Formula; Space group; System; Theory; Remark; Result
B2 VFe; -; -; PBE; -; calculated band gap 0.00 eV
TaNbC2; P-6m2; -; SevenNet-l3i5 (machine-learned potential); without LO-TO splitting; highest Γ-point phonon frequency 636 cm⁻¹
In2AlAs2Sb; Imm2; +2.25% shear strain between [010] and [001]; PBE+D3(BJ); doubtful: the gap is so narrow that the bands may be crossed or inverted; calculated minimum direct band gap 0.022 eV
KLi2BN2; I4/mmm; -; WC; -; calculated band gap 3.47 eV